First-principles data

Formula  Symmetry  Case  Method  Result
PdNiGe2  Pmn21  -2.4% biaxial strain in the (001) plane  PET-OMat-S (machine-learned potential)  V/N 15.0 Å^3/atom
VSe2  -  2D sheet  DFT-PBEsol  magnetic moment per atom 0.31 μB per atom